Simulation summary

| crystal | symmetry | theory | volume [Å³ per atom] |
|---|---|---|---|
| monoclinic Cl₆O₂S₂ | C2/m | r2SCAN+D4 | 26.9 |
| triclinic As₄CsFO₆ | P1 | r2SCAN+rVV10 | 18.2 |
| hexagonal CPb₃Sc₅ | P6₃/mcm | GGA-PBE | 21.9 |
| tetragonal La₄Sb₅Zr | I4/m | r²SCAN | 32.8 |